DFT results

We ran r2SCAN+rVV10 on La7BBr12 (R-3) and found that its mh* (ab plane) is 10 m_e and its m*h,∥c is 2.1 m_e. We ran r2SCAN+rVV10 on RbHgSb (P63/mmc) and found that its density of states at the Fermi energy is 0.030 per eV per atom.